DFT results

Q: What does r2SCAN+SOC give for a neutral Zn vacancy (site 1 of 2) in BaSrZn2 [R3m] (28-atom cell, from the pure elements) (remark: doubtful: it includes the strain energy of another functional's geometry)?
A: The defect formation energy is 0.90 eV.

Q: What does DFT-HSE06 give for a neutral F vacancy (site 1 of 3) in CsSnF3 [Pnma] (40-atom cell, from the pure elements) (remark: doubtful: it includes the strain energy of another functional's geometry)?
A: The defect formation energy is 5.13 eV.

Task: estimate the DFT-r2SCAN result for neutral V_Zn (next to 2 Pd and 10 Zn) in PdZn8 [#139] (27-atom cell, Zn-rich).
Answer: defect formation energy 0.32 eV

Task: estimate the DFT-HSE06 result for a neutral Ga-on-As antisite (site 1 of 6) in Ga6AlAs6Sb [R3m] (42-atom cell, from the pure elements) (remark: doubtful: it includes the strain energy of another functional's geometry).
Answer: defect formation energy 2.31 eV

Task: estimate the DFT-PBEsol result for a neutral In-on-Pd antisite (next to 4 In and 8 Pd) in Pd5AuIn2 [I4/mmm] (32-atom cell, from the pure elements).
Answer: defect formation energy -0.88 eV

Q: What does DFT-HSE06 give for neutral V_Sr (site 1 of 2) in Sr4RuGaO8 [#65] (28-atom cell, from the pure elements) (remark: not the ground state; doubtful: it includes the strain energy of another functional's geometry)?
A: The defect formation energy is 9.09 eV.

Q: What does DFT-HSE06 give for a neutral Cd vacancy in Pb2CdSe2Te [P-3m1] (24-atom cell, from the pure elements) (remark: doubtful: it includes the strain energy of another functional's geometry)?
A: The defect formation energy is 2.29 eV.

Q: What does r2SCAN+SOC give for neutral Pd_W in Mg2WPd9 [#123] (48-atom cell, from the pure elements) (remark: doubtful: it includes the strain energy of another functional's geometry)?
A: The defect formation energy is 0.02 eV.

Q: What does DFT (LDA) give for neutral Mg_Ca in Ca4Mg [#87] (25-atom cell, Ca-rich) (remark: doubtful: it includes the strain energy of another functional's geometry)?
A: The defect formation energy is 0.30 eV.

Task: estimate the DFT (LDA) result for neutral V_Sc (site 2 of 4) in YScN2 [#25] (32-atom cell, from the pure elements) (remark: doubtful: it includes the strain energy of another functional's geometry).
Answer: defect formation energy 9.41 eV

Q: What does PET-MAD-S 1.6 (machine-learned potential) give for a neutral Hf vacancy (site 2 of 4) in Hf4SSe5Te2 [P3m1] (36-atom cell, from the pure elements) (remark: doubtful: it includes the strain energy of another functional's geometry)?
A: The defect formation energy is 5.30 eV.

Q: What does r2SCAN+D3(BJ)-ATM give for neutral V_Ga in gallium antimonide (GaSb) [#166] (28-atom cell, Ga-rich)?
A: The defect formation energy is 1.98 eV.

Task: estimate the rVV10 result for a neutral I vacancy (site 2 of 2) in AgI [P63mc] (32-atom cell, I-rich).
Answer: defect formation energy 2.82 eV

Task: estimate the PET-OMAD-S (machine-learned potential) result for neutral V_Ag in Ca3Ag2Zn [#65] (24-atom cell, from the pure elements).
Answer: defect formation energy 0.76 eV

Task: estimate the DFT-r2SCAN result for neutral V_Mg in MgSc2Ru4Al [#123] (32-atom cell, from the pure elements).
Answer: defect formation energy 3.37 eV

Q: What does DFT-HSE06 give for neutral V_Al (site 5 of 6) in Al8P7As [#38] (32-atom cell, from the pure elements) (remark: doubtful: it includes the strain energy of another functional's geometry)?
A: The defect formation energy is 4.77 eV.